| formula | symmetry | theory | D(E) averaged from about 0.2 eV below to about 0.2 eV above EF [states/eV per atom] |
|---|---|---|---|
| orthorhombic Ir5Ti | Cmmm | MN12-L | 0.743 |